formula  symmetry  case  theory  remark  result
HfZrO4  Pc  Ag on Hf's site, polar orthorhombic phase, Hf and Zr in alternate (001) planes, charge +1, spin 1, about C1 symmetry, nucleus: Hf with 7 O at 2.03 to 2.24 Å, 2.24 Å from the atom with the most spin  r²SCAN on HSE06 geometries  hardly checked against measurements for such a metal; a lower, rearranged state exists; the isotropic part lacks core polarization  Hf-177 isotropic HFCC -6.51 MHz; ¹⁷⁷Hf dipolar HFC A_dip (A∥ = A_iso + 2A_dip) -0.22 MHz
Si dangling bond (backed by three Si) with added H near the interface of HfO2/SiO2 on Si(001)  -  d = 0.6 Å into Si, interface 1: upper Si(001)/SiO2  r2SCAN  one site in one model; this method missed its lab check  Si-H bond length, charge state 0 1.492 angstrom; silicon–hydrogen harmonic stretching wavenumber, charge state 0 2163 1/cm; anharmonic Si-H stretch wavenumber, charge state 0 2093 1/cm; harmonic ν̃(Si–D) for defect charge 0 1556 1/cm; ν_anh(Si-D), charge 0 1520 1/cm
amorphous indium zinc oxide with an atomic In:Zn ratio of 1:5  -  Zn atom (bonded to 4 O; 2.93 Å from the defect) at interstitial H (charge +1; as a hydroxyl; nearest metals Zn at 2.2 Å, Zn at 2.4 Å, Zn at 2.6 Å, Zn at 2.7 Å and In at 2.8 Å)  r2SCAN  not checked against measurements; a learned potential made the glass; without the cell's charged background, about 0.2 eV higher per unit of positive charge; with the core hole its sign may differ  initial-state Zn 1s core-level binding energy shift relative to the Zn average in the defect-free film -0.17 eV; initial-state ΔBE(Zn 1s) vs. the same atom without the defect -0.11 eV
amorphous indium zinc oxide with an atomic In:Zn ratio of 1:1  -  In atom (bonded to 5 O at 2.06 to 2.24 Å), defect-free, melt-quenched sample 7  r²SCAN with semicore states  such values missed their lab check, which had only other elements; a learned potential made the glass  indium-115 quadrupolar coupling C_Q 264 MHz
CoCl2 (10-14) with one CoCl2 unit added  -  reaction CoBr* + Cl* + HBr(g) → CoBr2* + HCl(g) at the added Co atom (originally bonded to 4 Cl), surface area of 1.49 nm² per cell  r²SCAN+rVV10  not checked against measurements  ΔE_uptake of the ligand -0.24 eV
amorphous Al2O3 with a surface OH density of 7.2 nm⁻²  -  N atom (in C16H41HfN4; bonded to H, 2 C and Hf) of reacted Hf(NEt2)4 (turned into C16H41HfN4 (with H from the slab, on O)), adsorbed at a surface density of 0.45 × 10¹⁴ per cm²  PBEsol ΔSCF on r²SCAN+rVV10 geometries  its lab check passed, but had no case like this; one small patch, and a learned potential made the glass; the surface is metastable, as it has a lower form; other products may be lower  N 1s BE (vs. E_vac of the adsorbate-free surface, one-point calibration to experiment) 404.27 eV
second intermediate in the aqueous cleavage of the Si-F bond of Si(OH)3-F by acid hydrolysis with H3O⁺  -  6 further explicit waters, etchant at 1 mol/L, associative path; at this point: adduct  B3LYP-D4/C-PCM  -  Si–F distance to the leaving group 1.771 angstrom
Si(100)-(2×1), with one F on each dimer atom  -  C atom (in CF2; bonded to 2 F, and to 2 Si of the surface) of reacted CF2 (inserted into a surface Si-Si bond), coverage 0.85 per nm²  r²SCAN ΔSCF on r²SCAN+rVV10 geometries  not checked against measurements; other products may be lower  C 1s chemical shift referenced to the carbon atom bonded to 2 F in the free CF2 molecule -4.59 eV; C 1s binding-energy shift excluding final-state relaxation, relative to C coordinated to 2 F in gaseous CF2 -0.24 eV; final-state relaxation contribution to the C 1s chemical shift from carbon bonded to 2 fluorine atoms in the free CF2 molecule -4.35 eV
Ti2AlC  P6_3/mmc, #194  P interstitial migration  PBEsol on rescaled r²SCAN geometries  not checked against measurements  Em in the (001) plane (w/o ZPE) 0.37 eV; migration energy Em within the (001) plane including r2SCAN ZPE 0.35 eV
the aqueous oxidation of the Ge-Si bond of Ge(SiH3)(OH)2-SiH3 (a cluster model of SiGe) by H2O2  -  1 further explicit water, etchant at 1 mol/L, multistep oxidation  PBE0-D3(BJ)/SMD//B3LYP-D4  this method missed its lab check; no saddle was found, so a constrained structure stands in for it; in ωB97M-V/SMD it lies below a neighboring minimum, so is no barrier from that side  G(TS2) − G(separated reactants) for the Ge–Si bond-breaking step at 25 °C 87.9 kJ mol⁻¹
near-interface H interstitial in the nitrided SiO2/4H-SiC(11-20) stack  -  2.1 Å deep in the amorphous SiO2 measured from interface #1, number of bonds: 1 to N for charge +1 e, 1 to Si for charge -1 e  HISS  one site in one model; its depth differs with its charge; the same calculation in HSE06 missed its lab check  Fermi level above the 4H-SiC VBM at which charge states +1 and -1 have equal formation energy 3.05 eV
uncovered (0001) face of cobalt  -  I atom (bonded to Hf, and to 2 Co of the surface; one of 3 alike) of intact adsorbed HfI4, adsorbed at a surface density of 1.19 × 10¹⁴ per cm²  PBEsol ΔSCF on r²SCAN+rVV10 geometries  not checked against measurements  BE(I 3d5/2) + Φ(adsorbate-free surface) − BE(I 3d5/2, I bonded to Hf in HfI4 gas) -1.25 eV
gaseous AlH(NH3)  -  name: amminehydridoaluminium  binary-encounter-Bethe (BEB) theory on G0W0 levels//ωB97X-D3(BJ)  this method missed its lab check  maximum total electron-impact ionization cross section 8.52 Å²
wurtzite ZnO  P63mc  Cu on Zn's site next to N on O's site, charge +3, spin 1/2, about Cs symmetry, nucleus: Cu with 2 O at 1.81 Å and 1 N at 1.88 Å, part of the defect, 1.88 Å from the atom with the most spin  PBEsol on HSE06 geometries  not checked against measurements; may be spin-contaminated  ⁶³Cu quadrupole coupling constant CQ -70.0 MHz
homogeneous gas-phase protolytic reaction between Hf(CH3O)3(NH2) and NH3 producing Hf(CH3O)2(NH2)2 and CH3OH  -  -  transition-state theory with Eckart tunneling on ωB97M-V//ωB97X-D3(BJ)  this method missed its lab check on rates  common logarithm of the high-pressure limiting rate coefficient in cm³ molecule⁻¹ s⁻¹ at 100 °C -18.9; common logarithm of the high-pressure limiting rate coefficient in cm³ molecule⁻¹ s⁻¹ at 200 °C -17.6; common logarithm of the high-pressure limiting rate coefficient in cm³ molecule⁻¹ s⁻¹ at 300 °C -16.9; common logarithm of the high-pressure limiting rate coefficient in cm³ molecule⁻¹ s⁻¹ at 400 °C -16.4
reaction Ru(Me-amd)2(CO)2* → Ru(Me-amd)(CO)2* + Me-amd* on Al/Ru-terminated RuAl(110)  -  Me-amd: N,N'-dimethylacetamidinate  rev-vdW-DF2  -  Ru–N distance in the transition state, breaking bond 2.73 angstrom; TS imaginary mode frequency with a frozen slab (absolute value) 57 1/cm; Q_ads^TS (Bader, net) -1.04 e; ZPE correction to the forward barrier 0.04 eV
originally adsorbate-free amorphous InGaZnO4 following an uptake of 6.0 HBr per nm²  -  surface area of 1.16 nm² per cell  RPBE//r²SCAN+rVV10  a rebuilt layer, which a real surface needn't reach; one patch of a glass that a learned potential made  ΔE_vac vs. the unmodified surface (referenced to the potential deep in the slab) 0.27 eV
solid FeTi2(OiPr)9Cl  -  molecular solid with P-1 symmetry, 2-formula-unit primitive cell, idealized ordered version of a disordered crystal  rev-vdW-DF2  -  shortest intermolecular d(C···H) 2.82 angstrom; shortest intermolecular C···C distance 3.45 angstrom
Ni2Al3  P-3m1, #164  point defect Cr_Ni, chemical potentials bounded by the elemental phases or spontaneous vacancy formation, competing compounds not considered  optB86b-vdW on r²SCAN geometries  not checked against measurements  defect formation energy of dissolved Cr, Ni-rich chemical potentials, bulk Cr reference 2.59 eV; defect formation energy of dissolved Cr, Al-rich chemical potentials, bulk Cr reference 1.04 eV
a 6-atom Re cluster on Mo(110)  -  unreacted with the surface  PBEsol  the same calculation in r2SCAN+rVV10 missed its lab check  heaped or upright minus flat-lying energy difference 0.96 eV
the reaction Al(N(CH3)2)(Cp)* → Al(Cp)* + N(CH3)2* on Al-terminated D023-ZrAl3(110)  -  -  r²SCAN+rVV10//rev-vdW-DF2  this method puts whole depositions too far uphill  ΔrE for separately adsorbed species -0.18 eV
wurtzite GaN  P63mc  Co on Ga's site, charge +2, no free-carrier scattering, 1e20 defects/cm³  HSE06 (partly with r²SCAN force constants) + T-matrix and Boltzmann transport  the same calculation in r2SCAN missed its lab check on dopants that give free carriers; the defect's scattering is probably a little low; the change in the bonds probably reaches beyond the atoms calculated; from a small supercell, whose images affect the defect strongly  phonon thermal conductivity normal to the c-axis at 300 K 164 W/(m K); c-axis lattice thermal conductivity κL at 300 K 153 W/(m K)
2H-WS2  P63/mmc  vacancy of W next to interstitial H, 2H polytype, at the measured lattice, charge 0, Cs symmetry, local vibrational mode: the 2nd highest of 3, a bend or wag of H across its bond to S  PBEsol  -  harmonic vibrational frequency 664 1/cm
a bilayer of GaSe-type Ga2SSe (S-Ga-Ga-Se from the bottom) on H-MoTe2 midway between AbA BaaB and AbA CbbC stacking  -  sites lettered from the bottom, anions in capitals, strained to a common lattice  rev-vdW-DF2  not checked against measurements; sensitive to the choice of valence shells  energy relative to AbA BaaB stacking 19.00 meV per unit cell; perpendicular distance between facing atomic planes of neighbouring layers 3.418 angstrom